When BaSrTa2N2O4 (space group #121) is calculated with MACE-MPA-0 (machine-learned potential) (remark: doubtful: the cell and its end members may not have kept one structure), the energy of mixing ΔE_mix (reference states: SrTaNO2 and BaTaNO2, both in space group I4/mcm) is 13.01 meV per atom.